First-principles data

[DFT (PBEsol)] LaYAl₂O₆ [Imm2], at 3 GPa: computed band gap = 4.1 eV